First-principles data

Formula & Symmetry & Case & Functional & Remark & Result \\
\hline
fourth intermediate in the aqueous cleavage of the Si-N bond of SiF3-N(SiH3)2 (a cluster model of silicon nitride) by H2O2 (keeping its O-O bond) & - & 3 further explicit waters, etchant at 1 mol/L, associative path; at this point: adduct & B3LYP-D4/C-PCM & - & Si-N bond distance (bond to the leaving group) 1.977 Å \\
an N vacancy with added H near the interface of Si3N4 on Si(001) & - & 2.1 Å into the amorphous Si3N4 from interface 1 & r²SCAN & one site in one model; includes a wider rearrangement of the stack; the defect moves or rebonds away from this site; not checked against measurements & E_b,H (positive if bound) w.r.t. interstitial H 4.3 Å into amorphous Si3N4 at mid-gap E_F of Si 2.84 eV; binding energy of H referenced to interstitial H (4.3 Å into the amorphous Si3N4), Fermi energy at the CBM of Si, positive = bound 3.22 eV \\
beta-Ga2O3 & C2/m & complex of Ca replacing Ga and the O vacancy, charge +3, spin 1, on the Ga site with 4 O at a mean 1.84 Å and the O site with 3 Ga at a mean 1.91 Å, about C1 symmetry, nucleus: Ga with 4 O at 1.82 to 1.86 Å, 3.38 Å from the atom with the most spin & HSE & the isotropic part lacks core polarization & isotropic hyperfine parameter a(⁶⁹Ga) -7.35 MHz; ⁶⁹Ga anisotropic hyperfine parameter b (A∥ = a + 2b) 0.25 MHz \\
α-cristobalite SiO2(101) with single silanols (one OH per surface Si) at 4.9 per nm² & - & reaction O-La(iPrCp)2* + O3 → O-La(iPrCp)(iPrCpO3)* (oxidant's insertion; following O-H* + La(iPrCp)3 → O-La(iPrCp)2* + iPrCpH; the grafted La is bonded to two O and two OH of the surface), 1.63 nm² surface cell & r2SCAN+rVV10 & the reference surface relaxed to a lower form & q_Bader of the reacting La atom at the TS 2.01 e \\
Si3N4 on the polar planes of GaN & - & N atom (bonded to 2 Si at 1.67 to 1.74 Å and 1 Ga at 1.97 Å; 2.7 Å from the defect's centre; 1.2 Å into the amorphous Si3N4 from the interface at the Ga face (0001) of GaN) at an N vacancy (charge +1; 3.4 Å into the amorphous Si3N4 from the interface at the Ga face (0001) of GaN) in a stack & r2SCAN ΔSCF on HSE06 geometries & atoms' shifts narrowly missed their lab check; one small model of the interface & N 1s CLS vs. the same atom with the defect absent 0.91 eV \\
cubic Sc2O3 & - & complex of F replacing O and Mg replacing Sc, energetically preferred configuration in each charge state & HSE & not checked against measurements & formation energy change ΔE_form of the defect in charge state 0 for a -1.5% hydrostatic change in cell volume -18 meV; formation energy change ΔE_form of the defect in charge state 0 for a +1.5% hydrostatic change in cell volume 12 meV; change in defect formation energy at -2% biaxial strain in the (001) plane, most favorable orientation, charge state 0 -57 meV; change in defect formation energy at +2% biaxial strain in the (001) plane, most favorable orientation, charge state 0 -9 meV; strain-induced shift in formation energy for the lowest-energy defect orientation, uniaxial stress along [110], -1% strain, q = 0 -12 meV; strain-induced shift in formation energy for the lowest-energy defect orientation, uniaxial stress along [110], +1% strain, q = 0 -6 meV \\
β-Si3N4(0001) with 6.0 NH2 and 6.0 NH per nm² & - & band of the Hf-N stretch of NH2 bonded to Hf and N (mixed with the symmetric Hf-N stretch of NH2 bonded to Hf and Si; one mode per cell) at the reacting site after the step N-HfCl3* + N2H4 → N-HfCl2(NHNH2)* + HCl (earlier: HfCl4 binds at N-H and loses Cl as HCl), 1.5 nm² cell & GGA-PBEsol & the product may have lower forms & mean bond distance of the stretching bonds 2.285 Å \\
amorphous InGaO_x (In/Ga = 1/1) & - & O atom (bonded to 3 In; 3.09 Å from the defect) at interstitial H (charge -1; as a hydroxyl; nearest metals Ga at 2.4 Å, Ga at 2.6 Å, Ga at 2.6 Å, In at 2.7 Å and In at 3.4 Å) & LAK on r2SCAN geometries & such values missed their lab check; a learned potential made the glass; metals trap two of the electrons, and in HSE06 such forms are almost never as stable as charge +1 & ¹⁷O NMR quadrupolar coupling parameter C_Q 3.85 MHz \\
In-Ga-Zn oxide (amorphous, 2:1:1 metal atomic ratio) & - & O atom (bonded to 3 In; 2.89 Å from the defect) at an O vacancy holding one H (charge -1; as H on metal; the missing O was bonded to 1 In, 1 Ga and 1 Zn; nearest metals Ga at 1.5 Å, In at 1.8 Å, Zn at 2.1 Å, In at 3.6 Å and In at 3.6 Å) & r²SCAN & not checked against measurements; a learned potential made the glass; it may ionize in a larger cell; metals trap two of the electrons, and in HSE06 such forms are almost never as stable as charge +1; without the cell's charged background, about 0.2 eV higher per unit of positive charge; with the core hole its sign may differ & initial-state chemical shift of the O 1s binding energy from its mean in the defect-free film -0.94 eV; change in the atom's initial-state O 1s binding energy on introducing the defect -0.11 eV \\
Al(CH3CH(CH2)CH3)I2 adsorbed on Al/Cu-terminated θ-CuAl2(101) & - & - & optB88-vdW//rev-vdW-DF2 & the same calculation in rev-vdW-DF2 missed its lab check; some starts fell apart, so it may be short-lived & E_ads (negative if bound) -1.99 eV; formation energy w.r.t. Al(s) + CH4(g) + HI(g) + H2(g) -1.61 eV \\
GaP (F-43m) with C on 1.56% of the Ga sites (3.9×10²⁰ cm⁻³) & - & periodic array of neutral dopants, at the undoped r2SCAN lattice, no spin-orbit coupling & TASK on r2SCAN geometries & not checked against measurements & shift of the valence band maximum on doping, referenced to the host atomic cores -0.007 eV; fraction of spectral weight preserved at the valence band edge 98 %; C contribution to the valence band maximum 0.2 %; exchange splitting of the valence band maximum (minority minus majority spin) 0.003 eV; doping-induced conduction band edge shift (aligned at the host cores) -0.071 eV; unfolded weight at the conduction band edge E_c 50 % \\
H-terminated 4H-SiC(0001) (one H per top Si) with 12.2 H per nm² replaced by I & - & reaction H(surface) + HI(g) → I(surface) + H2(g), 0.98 nm² surface cell & (RPA+rSE)@PBEsol//r2SCAN+rVV10 & r2SCAN+rVV10 missed its lab check on metals; a rebuilt layer, which a real surface needn't reach; on the hexagonally stacked one of this polytype's two terraces & coverage-averaged reaction energy, 0 → this coverage 0.65 eV \\
polar Pca2₁ ZrO2 containing La on 6.25% of cation sites together with compensating O-site vacancies on 1.56% of O sites & - & (111) film, 0% biaxial strain, Zr30La2O63 SQS cell, homogeneous polarization switching via Pbcm with O crossing the cation planes & r²SCAN & not checked against measurements & polarisation switching barrier 135.0 meV per formula unit; energy difference between the reversed and initial states at fixed dopant positions 5.5 meV per formula unit; half the switched polarization along c 66.8 μC cm⁻² \\
freestanding (111)-oriented cubic Fm-3m HfO2 thin film with a thickness of 5 cation layers & - & after replacement of 2 O with 2 NH per 44 Å² on each of the two surfaces & one-shot HSE06 on r2SCAN+rVV10 orbitals and geometries & not checked against measurements; the film left that phase as it relaxed, and what it became depends on the search & surface excess energy per unit area, averaged over the top and bottom surfaces and referenced to the crystal and free NH3 and H2O at 0 K 1.512 J m-2; ΔE vs. bulk m-phase (P21/c) and free NH3 and H2O at 0 K 653.4 meV per cation \\
adlayer of EtCp on Al-terminated NiAl(100) & - & surface cell area 1.0 nm² & rev-vdW-DF2 & not checked against measurements; at best metastable in rev-vdW-DF2; a forced packing, past saturation & average formation energy per adsorbate at a coverage of 5.0 nm⁻², relative to gas-phase CH4 and H2 6.41 eV \\
NbAl3 & I4/mmm & N trapped at a vacancy of Al, the lowest of the inequivalent Al sites, N next to 3 Al and 2 Nb & r²SCAN & - & N Bader charge -2.16 e; nitrogen atomic volume V from Bader partitioning 14.4 Å^3 \\
amorphous InZnO_x (In/Zn = 2/1) & - & O atom (bonded to 3 In; 3.00 Å from the defect) (the lower in shift of 2 such) at an O vacancy (charge +2; the missing O was bonded to 3 In and 1 Zn; nearest metals Zn at 2.0 Å, In at 2.4 Å, In at 2.5 Å, In at 2.6 Å and In at 3.3 Å) & r²SCAN & not checked against measurements; a learned potential made the glass; without the cell's charged background, about 0.2 eV higher per unit of positive charge; with the core hole its sign may differ & initial-state chemical shift of the O 1s binding energy from its mean in the defect-free film -0.08 eV; change in the atom's initial-state O 1s binding energy on introducing the defect 0.32 eV \\
amorphous In-Ga oxide (In:Ga = 1:5) & - & Ga atom (bonded to 4 O at 1.82 to 1.96 Å), defect-free, quenched sample 5 & LAK on r2SCAN geometries & such values missed their lab check; a learned potential made the glass & nuclear quadrupole coupling constant C_Q of ⁷¹Ga 20.3 MHz \\
O vacancy near the a-Al2O3/ZnO(11-20) interface & - & 2.3 Å into the ZnO from interface 1, total charge 0, reaction: the O vacancy + H2 → 2 H on its cations & r²SCAN & one path at one site in one model; more than one step, with one saddle converged; only H's modes are counted; not checked against measurements & ΔZPE of the forward barrier for H -0.115 eV; ZPE correction to the forward barrier (D) -0.081 eV; zero-point energy correction to the reverse barrier for hydrogen -0.054 eV; zero-point energy correction to the reverse barrier for deuterium -0.039 eV; zero-point energy correction to the reaction energy, with hydrogen -0.061 eV; difference in zero-point energy between products and reactants, with deuterium -0.043 eV \\
Mo(NH2)(HI)I3* → Mo(NH2)I3* + HI* on the Mo/N-terminated β-Mo2N(001) surface & - & - & harmonic transition-state theory on r2SCAN+rVV10//rev-vdW-DF2 & the same calculation in rev-vdW-DF2 missed its lab check on barriers; the program warned about an electronic state; may include the slab's own magnetism; only an estimate, as no saddle converged & log₁₀ of the forward rate constant k_f (s⁻¹) at 200 °C 13.0; log₁₀ of the forward rate constant k_f (s⁻¹) at 300 °C 13.1; log₁₀ of the forward rate constant k_f (s⁻¹) at 400 °C 13.1 \\
regular Si-O bond near the interface of orthorhombic HfO2(100) on amorphous SiO2 & - & 0.6 Å into the amorphous SiO2 from interface 1, total charge 0, reaction: among the atoms of Si-O + H2O, a step that breaks Hf-O, Hf-O and O-H and forms Hf-O and O-H & HSE & one path at one site in one model; not checked against measurements & reaction energy, ΔE 1.53 eV \\
amorphous InGaZnO4 of low density (5.53 g/cm³) & - & metal atom (of those within 4 Å) whose 1s level changes most at interstitial H (charge +1) & LAK ΔSCF on r2SCAN geometries & not checked against measurements; a learned potential made the glass; without the cell's charged background, about 0.2 eV higher per unit of positive charge; some sites aren't minima in HSE06; some sites include a lasting rearrangement of the glass & mean Zn 2p core-level binding-energy shift over 13 Zn sites (relative to the Zn mean in the defect-free film) 0.33 eV; minimum Zn 2p core-level binding-energy shift over 13 Zn sites (relative to the Zn mean in the defect-free film) -0.29 eV; XPS binding-energy shift of Zn 2p from the zinc average in the defect-free film (highest value among 13 sites where the probed atom is Zn) 0.67 eV \\
periclase (MgO) & - & Cu replacing Mg, charge 0, spin 1/2, about D4h symmetry, nucleus: Mg with 6 O at 2.09 to 2.17 Å, 4.2 Å from the atom with the most spin, mean of 2 alike & DD-PBE0 on HSE06 geometries & the isotropic part lacks core polarization & isotropic HFCC of magnesium-25 -1.25 MHz; b(²⁵Mg) = (A∥ − a)/2 -0.23 MHz \\
H2O* → OH* + H* on Mo(321) precovered with 6.3 I/nm² & - & surface cell area 1.11 nm² & harmonic transition-state theory on rev-vdW-DF2 & this method missed its lab check on clean surfaces' barriers; any barrier to entering the layer is left out & log10 of the reactive uptake coefficient at 300 °C, excluding site blocking by the layer -0.7 \\
hydroxylated monoclinic ZrO2(-111), with 4.5 bridging OH per nm² & - & C atom (bonded to 3 H and C; one of 3 alike) of intact adsorbed tBuCOOH, coverage 0.75 per nm² & r2SCAN ΔSCF on r2SCAN+rVV10 geometries & not checked against measurements; at best metastable, as a reacted form is lower & core-level C 1s binding-energy shift (relative to C bonded to 3 H and C in gaseous tBuCOOH, a mean over 3 such atoms) -0.44 eV; initial-state part of the C 1s shift (relative to C bonded to 3 H and C in gaseous tBuCOOH, a mean over 3 such atoms) 0.37 eV; final-state (screening) part of the C 1s shift (relative to C bonded to 3 H and C in gaseous tBuCOOH, a mean over 3 such atoms) -0.81 eV \\
Si–H oxidation in SiH(GeH3)(OH)–H (SiGe cluster model) by H2O2(aq) & - & with 3 more explicit water molecules and 1 mol dm⁻³ etchant, oxidation in more than one step, not the most favourable route found & LC-ωPBE-D3(BJ)/SMD//B3LYP-D4 & this method missed its lab check & Gibbs free energy barrier at 25 °C (largest rise from the reactants or any preceding minimum) 151.7 kJ/mol \\
2H-AlN & - & complex of Mg replacing Al and Zr replacing Al, charge 0, atom: N with 2 Al at 1.86 Å, 1 Zr at 1.99 Å and 1 Mg at 2.07 Å, 2.0 Å from the defect & r²SCAN & - & net Bader charge on N in the ground state -2.11 e; Bader charge difference Δq of N (defective minus pristine crystal) 0.29 e \\
Pt(CH2CHCH2)2 on PtSi(011) (axes b < a < c), Si termination, precovered with 5.7 Cl per nm² & - & surface cell area 1.58 nm² & rev-vdW-DF2 & this method missed its lab check on clean surfaces & E_ads (negative if bound) -0.66 eV; weakening of adsorption relative to the clean surface (positive if weaker) 3.22 eV \\
Na2Si2O5 in the amorphous state & - & reaction Na-O + NH3 → Na-NH2 + H-O of one molecule with one Na-O bond, typical-bond average, N = 3 & rev-vdW-DF2 on r2SCAN+rVV10 geometries & the same calculation in r2SCAN+rVV10 missed its lab check on reaction energies; a learned potential made the glass; the search is unsure in glasses with a metal; many such bonds gave no path; at some sites the attacked bond doesn't fully break; at some sites it includes a lasting rearrangement of the glass & Δ_rE relative to the infinitely separated molecule and glass, negative if exoergic 1.76 eV \\
gaseous Ir(hfac)(CO) & - & name: carbonyl(hexafluoroacetylacetonato)iridium & binary-encounter-Bethe (BEB) theory on G0W0 levels//ωB97X-D3(BJ) & not checked against measurements & total cross section for ionization by electron impact at 70 eV 26.8 Å²; total cross section for ionization by electron impact at 100 eV 27.7 Å²; total cross section for ionization by electron impact at 200 eV 24.2 Å²; total cross section for ionization by electron impact at 500 eV 15.4 Å²; total cross section for ionization by electron impact at 1000 eV 9.65 Å² \\
RuSi & Pm-3m & Nb interstitial migration & optB86b-vdW on r2SCAN geometries & not checked against measurements; a lower path may be missing & activation energy for migration within the (100) plane 2.27 eV; migration energy for three-dimensional diffusion 2.29 eV; dissolution energy of Nb at the rate-limiting saddle point (reference: bulk niobium) 8.75 eV; activation energy for migration as a true interstitial, with no stop on a host atom's site 1.19 eV \\
sublimation Ba2(C9H19N4)4(s) → Ba2(C9H19N4)4(g) (C9H19N4 has SMILES CC(=CC(C)=NN(C)C)[N-]N(C)C) & - & P-1 phase, molecular solid, 1 formula unit in each primitive cell & rev-vdW-DF2 & this method missed its lab check on differences between like compounds; probably too high, as the crystal has no thermal expansion or disorder; a very soft mode may overstate the entropy and pressure & sublimation entropy ΔS_sub at 298 K and 1 bar 307 J/(mol K) \\